Computed values

TaW (Cmmm) by PET-OMat-S (machine-learned potential) -> volume per atom 17.1 Å³/atom